Formula  Symmetry  Functional  Total magnetic moment per atom [μ_B/atom]
CmPt2  Fd-3m  PBEsol  2.3